DFT results

According to r2SCAN+rVV10 with HSE06 band edges, the orthorhombic Ag3Sn(001)/tetragonal SnO2(110) interface, lattice match 3 (remark: this method failed a lab check: a barrier's change between two metals on one substrate) has a Schottky barrier Φ_n of -0.316 eV and a Schottky barrier Φ_p of 3.17 eV.
According to a dielectric-dependent hybrid with spin–orbit coupling, the BaSnO3–BaxPb1−xHfO3 (x = 0.5) heterointerface, pseudomorphic on BaSnO3(001) (remark: this method failed a lab check: barrier for electrons) has a conduction band offset (Ba0.5Pb0.5HfO3 relative to BaSnO3) of 2.32 eV.
According to r2SCAN+rVV10, Fm-3m BaF2(111) on R-3m Sb2Te3(0001) has a separation work of 0.235 J/m^2, a smallest cross-interface atomic separation of 3.85 Å and an interfacial dipole energy of 0.0614 eV.
According to r²SCAN, titanium silicide (Ti3Si) [P4_2/n, #86] has a ΔE_f of -0.53 eV/atom.
According to r2SCAN+rVV10, Fm-3m Pt(111) on F-43m BeSe(110), fit 2 (remark: this method failed a lab check: work of separation) has a separation work of 1.58 J/m^2.
At the r2SCAN+rVV10 level, trigonal Se(10-10) covered by hexagonal AlN(10-10) shows a separation work of 0.770 J/m^2, a smallest cross-interface atomic separation of 1.99 Å and an interfacial dipole energy of 0.0106 eV.
According to r2SCAN+rVV10, orthorhombic Si2CN4(100) covered by cubic BAs(110) has a separation work of 1.27 J/m^2, a smallest cross-interface atomic separation of 1.56 Å and an interfacial dipole energy of 0.373 eV.
At the r2SCAN+rVV10 level, tetragonal SrO2(001) covered by cubic LiCl(100) shows a separation work of 0.703 J/m^2, a smallest cross-interface atomic separation of 2.13 Å and an interfacial dipole energy of 0.756 eV.